DFT results

formula, system, functional, shortest bond from adsorbate Rh to surface Rh [Å], "shortest interfacial C–Rh bond, adsorbate C to surface Rh [Å]", maximum Rh-C bond length within the adsorbate [Å], d_max(C-C) within the adsorbate [Å]
Rh(cyclo[C(CH2)CHCHCHCH])(chd) adsorbed on Rh(111), "chd: 1,3-cyclohexadiene", rev-vdW-DF2, 2.46, 2.16, 2.20, 1.53